Calculated properties

At the transition-state theory on r2SCAN+rVV10 level, the reaction [C5H7O2]* + Mo(CO)6 → [C5H7O2]Mo(CO)5* + CO at a full inhibitor layer of acetylacetone (enol) (bound by Hacac + NH2* → C5H7O2* + NH3; 3.4 per nm²) on amorphous Si3N4 with 4.3 NH2 and 4.3 NH per nm² (1.16 nm² cell, gas at 10 Pa) (remark: not checked against measurements; its edge-sharing tetrahedra may be unusually reactive; one patch of a glass that a learned potential made; the slab has a lower form; with estimated vibrations) shows a log10 of the net rate per site in s⁻¹, ignoring competing reactions (150 °C) of -7.9, a log10 of the net rate per site in s⁻¹, ignoring competing reactions (250 °C) of -6.3 and a log10 of the net rate per site in s⁻¹, ignoring competing reactions (350 °C) of -5.1.
At the B2GP-PLYP-D3(BJ)//ωB97X-D3(BJ) level, the gas-phase dissociative ionization e⁻ + CrF3 → CrF2⁺ + F + 2 e⁻ (remark: not checked against measurements) shows a thermochemical threshold energy at 0 K of 14.35 eV.